Compound & Space group & Theory & Result & experiment \\
\hline
alpha-MoB2 & P6/mmm & r2SCAN & unit cell dimension a 3.023 Å; c-axis lattice parameter 3.309 Å & a = 3.05, c = 3.113 Å (AlB2 type, high-temperature form) \\
monoclinic HgZn$_{2}$SSe$_{2}$ & Cm & PBEsol & unit cell dimension a 6.957 Å; unit-cell parameter b 4.018 Å; c-axis lattice parameter 10.01 Å; crystallographic density D$_{x}$ 6.187 g/cm^3; nearest-neighbor distance averaged over all atoms 2.423 Å; avg. distance from Se to its 4 NNs 2.528 Å & - \\